ZrMo2(110) with a TiC(100) overlayer; r²SCAN+rVV10; work per unit area to separate the interface into two free surfaces 3.56 J/m^2; shortest film–substrate distance 2.10 angstrom; contact potential difference Φ(TiC) − Φ(ZrMo2) 0.593 eV